First-principles data

compound  symmetry  case  theory  remark  surface energy γ [J m-2]
LiAuSn2  P-3m1  (10-10) surface, 7.4 Å film  LDA  -  0.72
Ti2GeSi3(100) slab  C2  8.5 Å slab  PBEsol  doubtful: it includes the strain energy of another functional's geometry  1.91
Li2TaNbO6(11-20) slab  R-3  5.2 Å slab  PBE  doubtful: it includes the strain energy of another functional's geometry  0.78
Mg2CdZn3O6(10-10) slab  P31m  9.9 Å slab  LDA  doubtful: it includes the strain energy of another functional's geometry  1.49
rock-salt PbTe(110) slab  -  6.9 Å slab  PBEsol  -  0.51
rock-salt YSb(110) slab  Fm-3m  13.0 Å slab  optB88-vdW  -  1.23
GeSi3O8  Immm  (001) surface, 9.2 Å film  rigid-ion Morse (force field)  -  1.94
Hf2S  P63/mmc  (10-10) surface, 5.9 Å film  PET-OMAD-S (machine-learned potential)  -  1.99